DFT results

[r2SCAN+rVV10] Ca3AsP2 (#189): cell volume per atom = 24.6 Å3/atom